hexagonal boron nitride, vacant boron site next to carbon replacing boron, at the measured lattice, charge 0, spin 1, about Cs symmetry, nucleus: B with 3 N at 1.39 to 1.47 Å, 3.95 Å from the atom with the most spin by r2SCAN on HSE06 geometries (remark: not fully relaxed; in a test radical the isotropic part was over 25% off the all-electron value) → isotropic ¹¹B hyperfine coupling constant -9.16 MHz, b(¹¹B) (A∥ = a + 2b) 3.24 MHz